r2SCAN meta-GGA run on Li2Zr2Ni2GaAl (P-4m2) finished: average atomic basin volume of lithium from Bader analysis = 3.0 Å³, average atomic basin volume of zirconium from Bader analysis = 15.4 Å³, average atomic basin volume of nickel from Bader analysis = 21.1 Å³, average atomic basin volume of gallium from Bader analysis = 19.9 Å³, average atomic basin volume of aluminum from Bader analysis = 14.6 Å³
r2SCAN meta-GGA run on La3Ni3Si7 (Amm2) finished: elastic constant C11 = 189 GPa, elastic constant C12 = 63.4 GPa, elastic constant C13 = 75.6 GPa, elastic constant C22 = 213 GPa, elastic constant C23 = 74.9 GPa, elastic constant C33 = 207 GPa